Calculated properties

r²SCAN run on Tb2Rh4In3 (Cmce, no. 64) finished: mass per unit volume = 10.15 g/cm^3, energy relative to the most stable decomposition products = 51 meV per atom, density of states at the Fermi energy = 0.44 per eV per atom
r²SCAN+rVV10 run on Ge5As2Te8 (P-3m1, no. 164) finished: cell volume per atom = 27 Å^3/atom
r²SCANh, of the electrons alone, at long wavelengths run on Ba3ZnTiWO9 (P63mc) finished: linear birefringence = 0.018, refraction index = 2.043
an independent-particle absorption spectrum with spin-orbit coupling (r²SCAN, with HSE06's shift) run on Tl2MgSnTe4 (I-42m, no. 121), gap: HSE06, wavelength: 589, thickness: 500 finished: calculated energy of the absorption threshold above the fundamental gap, including spin–orbit interaction = 0.60 eV, n(589 nm) with SOC = 4.07, double refraction at a wavelength of 589 nm with spin-orbit effects included = 0.487
HSE06 with spin-orbit coupling where it matters, over all directions run on CsAuTe (Pmma) finished: effective mass of electrons = 0.32 mₑ
r²SCAN+U, with HSE06's ε∞ run on Ca2V3O8 (C2/m, no. 12) finished: static relative permittivity = 21
r²SCAN run on Bi2Sn2Te5 (P-3m1, no. 164) finished: total magnetic moment per atom = 0.0 μB per atom
r²SCAN+U run on W3O8 (Pbam) finished: mass per unit volume = 8.07 g/cm^3, energy relative to the most stable decomposition products = 25 meV per atom, density of states at the Fermi energy = 0.07 per eV per atom
AMSET without the carriers' screening of phonons (r²SCAN's bands fitted to HSE06's, with spin-orbit coupling) run on BiSc3S6 (P21/m) finished: POP share of the total electron scattering rate at 900 K (pure crystal) = 99 %, best-to-worst-axis S²σ ratio at 900 K from AMSET, at the electron concentration that maximizes the best-axis S²σ = 7.0, (S²σ)_max along the best-performing axis (n-type, T = 900 K, AMSET) = 2.2 μW/(cm K²), electrical conductivity at an electron concentration of 10¹⁹ cm⁻³ and 900 K (AMSET) = 1 S/cm, electron mobility at n = 10¹⁹ cm⁻³ and 900 K (AMSET) = 1 cm2/V·s
HSE run on monoclinic lanthanum tantalate (P21/c, no. 14) finished: calculated band gap = 5.1 eV
r²SCAN run on Er3RhZn2 (P-3m1) finished: cell volume per atom = 21 Å^3/atom
HSE run on RbPt4O8 (R-3m, no. 166) finished: cell volume per atom = 17 Å^3/atom
r²SCAN run on YHg (Pm-3m, no. 221) finished: ρ(300 K) = 32 micro-ohm cm
r²SCAN+rVV10 run on Cu2MgSiSeS3 (Cm, no. 8) finished: mass per unit volume = 3.84 g/cm^3, energy relative to the most stable decomposition products = 20 meV per atom, cohesive energy = 4.14 eV atom⁻¹
r²SCAN run on Cr3GaC2 (P63/mmc) finished: spin polarization of the current (negative for minority spin) = 41 %, ωp,min over all directions = 2.42 eV, largest principal value of the plasma frequency tensor = 3.66 eV, product of bulk resistivity and electron mean free path = 15.9 10⁻¹⁶ Ω m², ρλ figure of merit along the optimum axis = 12.8 10⁻¹⁶ Ω m², resistivity–mean free path product along the least favorable axis = 30.4 10⁻¹⁶ Ω m²
r²SCAN+rVV10 run on Y2In (P63/mmc, no. 194) finished: total magnetic moment per atom = 0.3 μB per atom
HSE run on BaIn2Sb4 (Pnma, no. 62) finished: calculated minimum direct energy gap = 0.65 eV, calculated Eg (with SOC) = 0.49 eV [observed: band gap = 0.1 eV (approximate)]
r²SCAN run on cesium lithium chromate (CsLiCrO4) (P21/c, no. 14), (001) surface, nonmagnetic calculation finished: specific surface energy = 0.3 J/m²
HSE run on CaAl2Se2S2 (R-3m, no. 166) finished: calculated minimum direct energy gap = 2.80 eV
r²SCAN with the gap of HSE06, with independent particles run on Tb2(CN2)NBr (Cmmm, no. 65) finished: imaginary refractive index k of the film at 248 nm = 0.50, film n at 248 nm = 3.05
r²SCAN run on Ca5Si2Bi (I4/mcm, no. 140) finished: formation enthalpy = -0.8 eV atom⁻¹
r²SCAN run on ZnIn2SnO6 (Ibca) finished: calculated minimum direct energy gap = 1.51 eV
AMSET without the carriers' screening of phonons (r²SCAN's bands fitted to HSE06's, with spin-orbit coupling) run on Ca2ZnP2 (Cmc21, no. 36) finished: μe (AMSET, 600 K) = 37 cm2/V·s, AMSET power factor at 600 K and optimal electron doping = 7.2 μW/(cm K²), S (AMSET, ne = 10¹⁹ cm⁻³, T = 600 K) = -291 μV K⁻¹, maximum n-type thermoelectric figure of merit at 600 K for an assumed κL = 0.33, AMSET electron mobility along the second-best axis at 600 K = 14 cm2/V·s, inverse electron lifetime due to polar phonons in the impurity-free crystal at 600 K = 117.0 per ps
Boltzmann transport with scattering in proportion to the density of states (r²SCAN's bands fitted to HSE06's, with spin-orbit coupling) run on BaSrZnP2 (Cmc21, no. 36), temperature: 900, bands: hse06, doping: 19 finished: thermopower at n = 10¹⁹ cm⁻³ and T = 900 K with a scattering rate proportional to the density of states = -290 μV K⁻¹, Seebeck coefficient at 900 K and a hole concentration of 10¹⁹ cm⁻³ (scattering rate proportional to the DOS) = 339 μV K⁻¹
r²SCAN+rVV10 run on ordered Ga0.5Al0.5Sb0.5As0.5 (R3m, no. 160) finished: compression modulus = 63 GPa
r²SCAN run on NbMoGaC (P-3m1) finished: total magnetic moment per atom = 0.0 μB per atom
r²SCAN run on CrB-type ScSi (Cmcm) finished: formation enthalpy = -0.9 eV atom⁻¹
DD-RSH-CAM with spin-orbit coupling run on Ca4Bi2O9 (P-3c1) finished: calculated band gap = 4.6 eV
r²SCAN run on Sr2Nb5O9 (P4/mmm) finished: mass per unit volume = 6.28 g/cm^3, energy relative to the most stable decomposition products = 17 meV per atom, cohesive energy = 6.62 eV atom⁻¹, density of states at the Fermi energy = 0.15 per eV per atom
r²SCAN run on BaOsSi (P4/nmm, no. 129) finished: rms group velocity of electrons at the Fermi energy = 3.24 10⁵ m/s, plasma frequency along the a axis = 2.69 eV, plasma frequency ωp along b = 2.69 eV, c-axis plasma frequency = 1.07 eV
HSE run on MgBeSi2As4 (I-4, no. 82) finished: calculated minimum direct energy gap = 1.78 eV, calculated Eg (with SOC) = 1.68 eV, mass per unit volume = 3.82 g/cm^3, energy relative to the most stable decomposition products = 49 meV per atom
rev-vdW-DF2 run on diyttrium carbide electride finished: mass per unit volume = 4.67 g/cm^3